First-principles data

HISS run on Ga on As's site near the interface of Al2O3 on As-terminated GaAs(001), 6.5 Å into the GaAs from interface 2, the lower As-terminated (001) face of GaAs against Al2O3, at a site bonded to 4 Ga (remark: one site in one model; not converged with the cell's size; the same calculation in HSE06 missed its lab check) finished: transition level above valence band of GaAs (+1/0) = 0.08 eV, transition level above valence band of GaAs (0/-1) = 0.59 eV